rhombohedral SrGa2Sb2O7 (R32), electrons as charge carriers by r2SCAN+SOC => absolute Seebeck coefficient S(T = 300 K) at doping level N = 1e+18 cm⁻³ -612 μV/K, absolute Seebeck coefficient S(T = 300 K) at doping level N = 1e+19 cm⁻³ -414 μV/K, absolute Seebeck coefficient S(T = 300 K) at doping level N = 1e+20 cm⁻³ -216 μV/K, absolute Seebeck coefficient S(T = 300 K) at doping level N = 1e+21 cm⁻³ -47 μV/K
δ′-NbN (P63/mmc), holes by HSE06+SOC => absolute Seebeck coefficient S(T = 300 K) at doping level N = 1e+18 cm⁻³ 7 μV/K, absolute Seebeck coefficient S(T = 300 K) at doping level N = 1e+19 cm⁻³ 7 μV/K, absolute Seebeck coefficient S(T = 300 K) at doping level N = 1e+20 cm⁻³ 7 μV/K, absolute Seebeck coefficient S(T = 300 K) at doping level N = 1e+21 cm⁻³ 8 μV/K
triclinic Ca5Ge3O11 (P-1), electrons as charge carriers by r2SCAN+SOC => absolute Seebeck coefficient S(T = 300 K) at doping level N = 1e+18 cm⁻³ -398 μV/K, absolute Seebeck coefficient S(T = 300 K) at doping level N = 1e+19 cm⁻³ -208 μV/K, absolute Seebeck coefficient S(T = 300 K) at doping level N = 1e+20 cm⁻³ -66 μV/K
monoclinic SrCa3Hf4O12 (Pm), electrons as charge carriers by r2SCAN+SOC => absolute Seebeck coefficient S(T = 300 K) at doping level N = 1e+18 cm⁻³ -489 μV/K, absolute Seebeck coefficient S(T = 300 K) at doping level N = 1e+19 cm⁻³ -296 μV/K, absolute Seebeck coefficient S(T = 300 K) at doping level N = 1e+20 cm⁻³ -136 μV/K, absolute Seebeck coefficient S(T = 300 K) at doping level N = 1e+21 cm⁻³ -55 μV/K